Ni4PdTi (F-43m), neutral interstitial C, calculated in a cell of 24 atoms
functional: HSE12
mean density of states in a window of roughly ±0.4 eV centred on EF: 0.444 states/eV per atom

AuCuMg4Rh2 (R-3m), substitutional In impurity at the Mg site (14-fold site), 1 of 16 replaced
functional: r2SCAN+SOC
mean density of states in a window of roughly ±0.4 eV centred on EF: 0.373 states/eV per atom

ordered Ta3W0.5Mo0.5 (I4/mmm)
functional: r2SCAN
mean density of states in a window of roughly ±0.4 eV centred on EF: 1.045 states/eV per atom

Pt2S3Se5Ti2 (Pm), substitutional Cl impurity at the S site (site 3 of 3), 8.33% Cl doping
functional: rev-vdW-DF2
mean density of states in a window of roughly ±0.4 eV centred on EF: 0.351 states/eV per atom

ordered SnS1.5Te0.5 (P3m1), substitutional Se impurity at the S site (site 3 of 6), 1 of 18 replaced
functional: mBEEF
mean density of states in a window of roughly ±0.4 eV centred on EF: 0.219 states/eV per atom

CaAuAgIn (F-43m), neutral Ag-on-In antisite, 32-atom cell
functional: PBEsol
mean density of states in a window of roughly ±0.4 eV centred on EF: 0.379 states/eV per atom

Mn4CuAl5 (P4/mmm), neutral Cu vacancy, 40-atom cell
functional: r2SCAN+rVV10
mean density of states in a window of roughly ±0.4 eV centred on EF: 0.458 states/eV per atom
spin polarization near EF: -27.46 %
net spin magnetization integrated over the cell: 43.49 μB
maximum atom-resolved spin moment: 2.988 μB

Ca3Cu2Zn2Sb4 (P-3m1), Ga substituting for Zn, 1 in 6
functional: PBEsol
mean density of states in a window of roughly ±0.4 eV centred on EF: 0.193 states/eV per atom